Calculated properties

MACE-MPA-0 (machine-learned potential) predicts that orthorhombic SrGaBi in Pnma has a formation energy per atom of -0.56 eV per atom.
r2SCAN predicts that the (101) surface of tetragonal Rh4Ni in I4/mmm (slab thickness = 7.9 Å) has a γ_surf of 2.60 J/m^2.
PBEsol gives a neutral Se-on-S antisite defect (site 3 of 9) in a sheet of HfSn4S9Se (30-atom supercell) a VBM depth below vacuum of 6.11 eV.
PBEsol predicts that P substituting for S in Ag2In2STe3 in C2 (1 in 4) has a ΔE_sub of 1.24 eV.
HSE12s+SOC gives the (11-20) surface of CaAl2Si2-type BaMg2As2 in P-3m1 (slab thickness = 13.4 Å) a computed minimum direct energy gap of 1.863 eV.
HISS gives a neutral Nb-on-W antisite in Nb2WMo in P4/mmm (32-atom cell) a N(E) within ~0.4 eV of E_F of 0.660 states/eV per atom.
N12 predicts that hexagonal SrIr2In9 in P6/mmm has a N(E) within ~0.4 eV of E_F of 0.315 states/eV per atom.
optB86b-vdW predicts that an As substitutional on Nb in trigonal niobium subcarbide in P-3m1 (1 of 18 replaced) has a N(E) within ~0.4 eV of E_F of 0.433 states/eV per atom.
r2SCAN gives the (001) surface of orthorhombic Cs2MnSnTe4 in Fddd (slab thickness = 19.0 Å) a largest local magnetic moment (spin contribution) of 4.203 Bohr magnetons.
PBEsol gives a Gd substitutional on Nb in A15 Nb3Pt (1 of 24 replaced) a N(E) within ~0.4 eV of E_F of 1.028 states/eV per atom, a spin polarization near E_F of -0.55 %, a net μ_spin per cell of 6.75 Bohr magnetons and a largest local magnetic moment (spin contribution) of 6.873 Bohr magnetons.
PBEsol gives orthorhombic Sr2BaCa3N2Sb2 in Fmmm a formation energy per atom of -1.03 eV per atom.
BEEF-vdW gives a neutral Ga-on-Mg antisite defect in hexagonal MgV4GaC2 in P-6m2 (32-atom supercell) a N(E) within ~0.4 eV of E_F of 0.616 states/eV per atom.